1. Ti substituting for Sc at the coincidence interface of Al3Sc(111) with N-terminated TiN(111), one solute atom per 0.87 nm², matched at 1:4 surface cells, rotated by 0°, TiN strained by -3.4% and -3.4%: DFT-PBEsol (remark: the same calculation in r2SCAN missed its lab check; an idealized interface, with no sites tried inside the TiN; the conductor would break within itself first) Rice-Wang embrittlement energy per solute atom, signed negative for embrittlers and positive for cohesion enhancers, solute ending up on the Al3Sc fracture surface -0.17 eV
2. Mo-for-Co substitution at the coincidence-site-lattice interface of CoSi2(111) (Si-terminated) and TaN(0001) (WC-type, Ta-terminated), one solute atom per 0.86 nm², matched at 7:12 surface cells, rotated by 10.9°, TaN strained by -2.2% and -2.2%: DFT-PBEsol (remark: the same calculation in r2SCAN missed its lab check; an idealized interface, with no sites tried inside the TaN; the conductor would break within itself first) Rice-Wang embrittlement energy per solute atom, signed negative for embrittlers and positive for cohesion enhancers, solute ending up on the TaN fracture surface 2.46 eV
3. substitutional Cl on an Si site at the coincidence interface between tetragonal MoSi2(110) and Ru(0001), one solute atom per 1.24 nm², matched at 7:19 surface cells, rotated by 4.2°, Ru strained by 1.6% and 1.3%: DFT-PBEsol (remark: the same calculation in r2SCAN missed its lab check; an idealized interface, with no sites tried inside the Ru; the conductor would break within itself first) Rice-Wang strengthening energy per solute atom (positive = strengthening, negative = embrittling), solute remaining on the Ru surface -3.05 eV
4. IrAl(110)/α-quartz SiO2(0001) CSL heterointerface (O-terminated SiO2) with interstitial C, one solute atom per 1.27 nm², matched at 10:6 surface cells, rotated by 0°, SiO2 strained by 1.4% and -0.6%: DFT-r2SCAN (remark: this method missed its lab check; an idealized interface, with no sites tried inside the SiO2; the partner has distorted; the host has moments that may be an artifact; the conductor would break within itself first; the fracture surfaces are metastable; the bare oxygen-rich face may have a lower form) Rice-Wang embrittlement energy per solute atom, signed negative for embrittlers and positive for cohesion enhancers, solute ending up on the IrAl fracture surface 0.68 eV, ΔW_sep/A, solute on the IrAl fracture surface 0.09 J/m^2
5. Zn segregated to the coincidence interface between Cu(111) and Al-terminated wurtzite AlN(0001), one solute atom per 0.72 nm², matched at 13:9 surface cells, rotated by 13.9°, AlN strained by -2.2% and -2.2%: DFT-r2SCAN (remark: this method missed its lab check; an idealized interface, with no sites tried inside the AlN; the conductor would break within itself first) Rice-Wang strengthening energy per solute atom (positive = strengthening, negative = embrittling), solute remaining on the Cu surface -0.23 eV, areal change in interface separation energy caused by the solute, solute left on the Cu surface -0.05 J/m^2
6. Ta at the coincidence interface of Mo(110) with Ti(0001), one solute atom per 1.05 nm², matched at 15:14 surface cells, rotated by 0.4°, Ti strained by 1.4% and -0.6%: DFT-r2SCAN (remark: this method missed its lab check; an idealized interface, with no sites tried inside the Ti; the partner has distorted; the host has moments that may be an artifact) Rice-Wang strengthening energy per solute atom (positive = strengthening, negative = embrittling), solute remaining on the Mo surface -0.10 eV, areal change in interface separation energy caused by the solute, solute left on the Mo surface -0.02 J/m^2
7. interfacial O in the Mo(110)/Si3N4(0001) coincidence interface (beta polymorph of Si3N4), one solute atom per 1.05 nm², matched at 15:2 surface cells, rotated by 19.5°, Si3N4 strained by 3.6% and 1.5%: RPBE (remark: the same calculation in r2SCAN missed its lab check; an idealized interface, with no sites tried inside the Si3N4; a lower structure may exist; the fracture surfaces are metastable; the parted face has a broken bond, near which the guest sits; includes a transfer of charge that parted faces wouldn't have) Rice-Wang embrittlement energy per solute atom, signed negative for embrittlers and positive for cohesion enhancers, solute ending up on the Si3N4 fracture surface 0.73 eV
8. Sb occupying Si sites at the coincidence-lattice interface of B20-structured CoSi(001) against N-terminated TiN(111), one solute atom per 1.15 nm², matched at 6:15 surface cells, rotated by 0°, TiN strained by 1.5% and -2.4%: RPBE (remark: the same calculation in r2SCAN missed its lab check; an idealized interface, with no sites tried inside the TiN; the host has moments that may be an artifact; the interface was relaxed in a higher electronic state) Rice-Wang embrittlement energy per solute atom, signed negative for embrittlers and positive for cohesion enhancers, solute ending up on the CoSi fracture surface -1.32 eV
9. Ti in place of Sc at the Al3Sc(111)/SiC(111) (3C polytype, Si-terminated) coincidence interface, one solute atom per 1.16 nm², matched at 4:13 surface cells, rotated by 13.9°, SiC strained by 4.1% and 4.1%: RPBE (remark: the same calculation in r2SCAN missed its lab check; an idealized interface, with no sites tried inside the SiC; the conductor would break within itself first; includes a transfer of charge that parted faces wouldn't have) Rice-Wang embrittlement energy per solute atom, signed negative for embrittlers and positive for cohesion enhancers, solute ending up on the SiC fracture surface 2.40 eV
10. interstitial B at the coincidence interface of B20 CoSi(001) with Ta-terminated WC-type TaN(0001), one solute atom per 1.54 nm², matched at 8:21 surface cells, rotated by 0°, TaN strained by -0.5% and -1.5%: DFT-PBEsol (remark: the same calculation in r2SCAN missed its lab check; an idealized interface, with no sites tried inside the TaN; the interface was relaxed in a higher electronic state; the conductor would break within itself first) Rice-Wang embrittlement energy per solute atom, signed negative for embrittlers and positive for cohesion enhancers, solute ending up on the TaN fracture surface 0.43 eV
11. interfacial Mg in the Rh(111)/Si3N4(0001) coincidence interface (beta polymorph of Si3N4), one solute atom per 1.56 nm², matched at 25:3 surface cells, rotated by 30°, Si3N4 strained by 2% and 2%: DFT-r2SCAN (remark: this method missed its lab check; an idealized interface, with no sites tried inside the Si3N4; the host has moments that may be an artifact; the fracture surfaces are metastable) Rice-Wang strengthening energy per solute atom (positive = strengthening, negative = embrittling), solute remaining on the Rh surface 0.19 eV, areal change in interface separation energy caused by the solute, solute left on the Rh surface 0.02 J/m^2
12. interfacial Ga in the Cu(111)/Si3N4(0001) coincidence interface (beta polymorph of Si3N4), one solute atom per 0.50 nm², matched at 9:1 surface cells, rotated by 0°, Si3N4 strained by -0.3% and -0.3%: DFT-PBEsol (remark: the same calculation in r2SCAN missed its lab check; an idealized interface, with no sites tried inside the Si3N4; the fracture surfaces are metastable; the conductor would break within itself first) Rice-Wang strengthening energy per solute atom (positive = strengthening, negative = embrittling), solute remaining on the Cu surface -0.38 eV
13. Al_Si at the coincidence-site interface between C54 TiSi2(001) and WC-structure TaN(0001) terminated by Ta, one solute atom per 1.38 nm², matched at 7:19 surface cells, rotated by 4.2°, TaN strained by -1.2% and -1.8%, with a the shortest axis and c the longest: DFT-PBEsol (remark: the same calculation in r2SCAN missed its lab check; an idealized interface, with no sites tried inside the TaN; the conductor would break within itself first) Rice-Wang embrittlement energy per solute atom, signed negative for embrittlers and positive for cohesion enhancers, solute ending up on the TaN fracture surface 0.43 eV
14. Mn at the coincidence interface of Ru(0001) with bcc Ta(110), one solute atom per 0.76 nm², matched at 6:5 surface cells, rotated by 19.5°, Ta strained by 0.2% and -1.8%: RPBE (remark: the same calculation in r2SCAN missed its lab check; an idealized interface, with no sites tried inside the Ta; the conductor would break within itself first) Rice-Wang strengthening energy per solute atom (positive = strengthening, negative = embrittling), solute remaining on the Ru surface -0.23 eV
15. Bi at the Σ5 (001) twist grain boundary in fcc Cu, one solute atom per 0.64 nm²: DFT-r2SCAN (remark: only its sign was checked against measurements) ΔW_sep per solute atom (Rice-Wang), solute at the most stable site of either fracture surface, negative for embrittlement -1.83 eV, segregation-induced change in ideal work of fracture per unit area, solute at its most stable site on either fracture surface -0.46 J/m^2
16. interfacial H in the Ir(111)/N-TaN(0001) coincidence interface (N-terminated TaN, WC structure type), one solute atom per 1.02 nm², matched at 16:13 surface cells, rotated by 13.9°, TaN strained by 2.7% and 2.7%: DFT-r2SCAN (remark: this method missed its lab check; an idealized interface, with no sites tried inside the TaN; the fracture surfaces are metastable) Rice-Wang strengthening energy per solute atom (positive = strengthening, negative = embrittling), solute remaining on the Ir surface -0.11 eV, areal change in interface separation energy caused by the solute, solute left on the Ir surface -0.02 J/m^2